Simulation summary

MACE-MPA-0 (machine-learned potential) gives FePd₃(110) (space group Pmmm, no. 47) (slab thickness = 6.7 Å) a surface energy γ of 1.4 J/m². PBE0@PBE gives a sheet of 4H-SnS2 (space group P63mc) (3 layers) an ionization potential of 7.6 eV. Experiment gives SnS2 (P-3m1) an ionisation energy of 6.44 eV (single crystal, 300 K, slight surface contamination, possible band bending, XPS).